With r2SCAN+U, we obtain for V2OF5 (space group C2) a Curie temperature of 36 K, a mean field temperature of 251 K, a Curie Weiss temperature of 204 K, a magnon bandwidth of 197 meV, a spin wave stiffness of 32 meV Å² and an exchange stiffness of 0.38 pJ/m.
With r2SCAN+rVV10, we obtain for Pb2SeI2 (space group R-3m) a formation energy of -0.70 eV/atom.